Simulation summary

Formula & Symmetry & Functional & Mean electron mass [m_e] \\
\hline
NaAgF2 & R-3m & mTASK & 1.42 \\
LiNaCsSb & R3m & r2SCAN meta-GGA & 0.19 \\